GaInZn₂O₅ [P6₃/mmc, #194] / LDA (remark: doubtful: it includes the strain energy of another functional's geometry) / formation energy from the elements: -1.81 eV atom⁻¹
SnPbBa₂O₆ [P4/mmm, #123] / PBEsol / formation energy from the elements: -2.03 eV atom⁻¹
MoMnS₃ [P2₁/m, #11] / MACE-MPA-0 (machine-learned potential) (remark: not the ground state) / formation energy from the elements: -0.64 eV atom⁻¹
Mo4MnSi3 [I4/mcm] / PBE / formation energy from the elements: -0.41 eV atom⁻¹
ReAg [Cmmm] / PBE / formation energy from the elements: 0.70 eV atom⁻¹
Al₃YSc₂N₆ [C2/m, #12] / PET-OMat-S (machine-learned potential) / formation energy from the elements: -1.30 eV atom⁻¹
skutterudite CoAs₃ / PBE / formation energy from the elements: -0.30 eV atom⁻¹
vacancy-ordered double perovskite WCs₂Cl₆ [Fm3̄m, #225] / PW91 / formation energy from the elements: -1.45 eV atom⁻¹ [measured: formation enthalpy -1446 kJ/mol (298 K, combustion calorimetry)]
Ta₂O₅ [Pmmn, #59] / BLYP / formation energy from the elements: -3.08 eV atom⁻¹ [measured: Ta2O5 (phase not stated): formation enthalpy -2100 kJ/mol (298 K)]
RuSi [P4/nmm] / PBE / formation energy from the elements: -0.47 eV atom⁻¹ [measured: RuSi (phase not stated): formation enthalpy -15.9 kcal/mol, or -0.345 eV/atom (298 K)]
KIF2 [R-3m] / SevenNet-0 (machine-learned potential) / formation energy from the elements: -1.80 eV atom⁻¹
TiZrSr₂O₆ [I4/m, #87] / PBE / formation energy from the elements: -3.20 eV atom⁻¹
alpha-MgSO₄ / r2SCAN / formation energy from the elements: -2.15 eV atom⁻¹ [measured: formation enthalpy -1284.9 kJ/mol (298 K)]
MgSnO2 [P4/nmm] / r2SCAN+D3(BJ) / formation energy from the elements: -2.02 eV atom⁻¹
Hf2N2O [P-1] / LDA (remark: doubtful: it includes the strain energy of another functional's geometry) / formation energy from the elements: -2.51 eV atom⁻¹
GaGe [P63mc] / PBEsol / formation energy from the elements: 0.18 eV atom⁻¹
TiMo3 [Pm-3n] / MACE-MPA-0 (machine-learned potential) / formation energy from the elements: 0.03 eV atom⁻¹
Sb₆Se₂Te₇ [C2/m, #12] / PET-OMat-S+D3(BJ) (machine-learned potential) / formation energy from the elements: -0.15 eV atom⁻¹
Cd₂SSe [R3̄m, #166] / PET-MAD-S 1.6 (machine-learned potential) / formation energy from the elements: -0.70 eV atom⁻¹
SnSi₃O₈ [P4̄m2, #115] / PBEsol+D3(BJ) (remark: doubtful: it includes the strain energy of another functional's geometry) / formation energy from the elements: -2.32 eV atom⁻¹
LiAgSiO3 [Pmm2] / PBE / formation energy from the elements: -1.84 eV atom⁻¹
Ga₄InSb₅ [R3m, #160] / revTPSS (remark: doubtful: it includes the strain energy of another functional's geometry) / formation energy from the elements: -0.07 eV atom⁻¹
Al₈P₃As₅ [R3m, #160] / PET-MAD-S 1.6+D3(BJ) (machine-learned potential) / formation energy from the elements: -0.64 eV atom⁻¹
La₃BaSb₃S [P6̄m2, #187] / PET-OMat-S (machine-learned potential) / formation energy from the elements: -1.24 eV atom⁻¹